Q: What does PBE0 give for Sn4Te3S (space group Pm-3m) (remark: doubtful: it includes the strain energy of another functional's geometry)?
A: The energy of mixing ΔE_mix (reference states: SnTe and SnS, both in space group Fm-3m) is 52.90 meV atom⁻¹.